Simulation summary

r²SCAN run on tetragonal perovskite barium titanate, nickel at the titanium position (remark: the perfect host is probably unstable at 0 K) finished: nearest-neighbour Ni–O distance, charge state -2 = 2.07 Å, off-center displacement of Ni (charge state -2) = 0.10 Å